Calculated properties

## triclinic Hf₂Ag₃LiBa₄S₁₀ (P1, triclinic)
r²SCAN results
remark: doubtful: it includes the strain energy of another functional's geometry
formation enthalpy: -1.7 eV per atom

## monoclinic AuBa₄PTeS (Pm, monoclinic)
HSE06 results
formation enthalpy: -1.5 eV per atom